r²SCAN+rVV10 predicts that a slab model of the tetragonal Hf0.5Zr0.5O2 (110) surface (P42/nmc, free-standing, 6 cation layers) (indexed on a 3.6 × 3.6 × 5.2 Å cell, Hf and Zr in alternate planes, 1×2 cell, bare, held to its symmetry) (remark: not checked against measurements; keeps its phase only while its symmetry is held) has a ⟨d_bond⟩ in cation layer 1 from the surface (both faces averaged) of 2.079 angstrom, a ⟨d_bond⟩ in cation layer 2 from the surface (both faces averaged) of 2.133 angstrom and a ⟨d_bond⟩ in cation layer 3 from the surface (both faces averaged) of 2.151 angstrom.